Q: What does DFT (PBEsol) give for Hf3ScTi4Si8 (Pm) (+0.8% biaxial strain in the (001) plane)?
A: The DOS within ~0.4 eV of EF is 0.406 states/eV per atom, the strain energy Es is 1.944 meV atom⁻¹ and the half-trace of the in-plane stress tensor (compression negative) is 2.433 GPa.

Q: What does PBE+D3(BJ) give for WRe2SnTe8 (#6) (P = 4 GPa)?
A: The DOS within ~0.4 eV of EF is 0.558 states/eV per atom.